First-principles data

- Pb2O3 (space group R-3): r2SCAN-L computed width of the largest electronic gap close to EF 1.295 eV, computed energy separation between the highest filled and lowest empty states 1.295 eV
- FrTl3I4 (space group Cmmm), In substituting for Tl (site 1 of 2), 1 in 12: HSE06 computed width of the largest electronic gap close to EF 2.821 eV, computed energy separation between the highest filled and lowest empty states 2.821 eV